[RPBE] Al2PBi (space group R3m) (remark: doubtful: it includes the strain energy of another functional's geometry): ΔHf = -0.13 eV per atom
[DFT-PBEsol] RhRu4 (space group R-3m): ΔHf = 0.08 eV per atom
[DFT-PBEsol] CuPSe2 (space group R3m) (remark: doubtful: it includes the strain energy of another functional's geometry): ΔHf = 0.04 eV per atom
[MACE-MPA-0 (machine-learned potential)] RuCoNiGe6 (space group C2/c): ΔHf = -0.15 eV per atom
[DFT-PBEsol] TiPtSi2 (space group Pmmm): ΔHf = -0.66 eV per atom
[DFT-PBEsol] Zn3P2 (space group Pn-3m): ΔHf = 0.01 eV per atom [observed: Zn3P2 (P42/nmc): formation enthalpy = -159.1 kJ/mol (298 K)]
[PET-OMAD-S (machine-learned potential)] In2GaNAs2 (space group P3m1): ΔHf = 0.14 eV per atom
[DFT (r2SCAN)] TiMoSe2Te2, nanosheet: ΔHf = -0.64 eV per atom
[DFT-PBEsol] Hf3TeSSe4 (space group Cm): ΔHf = -1.28 eV per atom
[DFT-PBE] NbSiC2 (space group P3m1): ΔHf = 0.01 eV per atom
[MACE-MPA-0 (machine-learned potential)] SnWSe4 (space group P2/m) (remark: doubtful: it includes the strain energy of another functional's geometry): ΔHf = -0.24 eV per atom
[DFT-PBE] Ge5Sn (space group I-4m2): ΔHf = 0.03 eV per atom
[PET-MAD-S 1.6 (machine-learned potential)] ordered Ga0.5Al1.5BP3 (space group Cm): ΔHf = -0.41 eV per atom
[rev-vdW-DF2] BN (space group P-6m2), started as P-6m2: ΔHf = -1.37 eV per atom [observed: BN (phase not stated): formation enthalpy = -252 kJ/mol (298 K)]
[DFT-PBE] HfTaC2 (space group R3m): ΔHf = -0.25 eV per atom
[PET-MAD-S 1.6 (machine-learned potential)] Hf2NbC2N (space group I4mm): ΔHf = -1.28 eV per atom